Calculated properties

Within rev-vdW-DF2//r2SCAN+rVV10, the reaction Hf(NMe2)4 → Hf(NMe2)3* + NMe2* (Hf(NMe2)4 = tetrakis(dimethylamido)hafnium) at a full inhibitor layer of pyridine (bound by pyridine → C5H4N* + ½ H2; 4.2 per nm²), less one molecule per cell, on clean Pt(111) (lateral cell area: 1.67 nm²) (remark: not checked against measurements) is found to have a reaction energy to the adsorbed products, relative to the separated reactants of 1.17 eV.

Within r2SCAN+rVV10, bis(cyclopentadienyl)ruthenium adsorbed on hydroxylated rutile SnO2(110), with 4.7 terminal OH and 4.7 bridging OH per nm² (lateral cell area: 1.29 nm²) (remark: an electron probably moves on adsorption; sensitive to the slab's thickness) is found to have a Δμ per cell on adsorption (positive for positive end outward) of 0.30 e Å, a zero-point energy correction to the adsorption energy of 0.02 eV and an adsorption entropy from harmonic vibrational frequencies at 250 °C and 1 bar of -162 J/(mol K).

MoCl5 adsorbed on a full inhibitor layer of (dimethylamino)trimethylsilane (bound by SiMe3(NMe2) → SiC5H14N* + ½ H2; 2.2 per nm²) on clean Ru(10-10) (lateral cell area: 0.92 nm²) was studied in rev-vdW-DF2//r2SCAN+rVV10 (remark: not checked against measurements; its electronic state is in doubt; r2SCAN+rVV10's magnetism here may be an artefact), where its energy change on adsorption of the intact molecule (negative if bound) equals -5.16 eV.

Within transition-state theory on r2SCAN+rVV10, the reaction C2F3O2* → C2F3O* + O* at a full inhibitor layer of CF3COOH (bound by CF3COOH → C2O2F3* + ½ H2; 5.6 per nm²) on bare TiN(100) (1.78 nm² cell) (remark: this method missed its lab check on layers' densities and losses; faster ways of decomposing weren't searched; the loss may only thin the layer; the product can fall back, so it assumes a further step that takes 1 s; the products may lie far above their lowest places; with estimated vibrations) is found to have a log10(net TOF / s⁻¹) at 150 °C, without competing reactions of -28.1, a log10(net TOF / s⁻¹) at 250 °C, without competing reactions of -22.8, a log10(net TOF / s⁻¹) at 350 °C, without competing reactions of -19.2 and a log10(net TOF / s⁻¹) at 450 °C, without competing reactions of -16.5.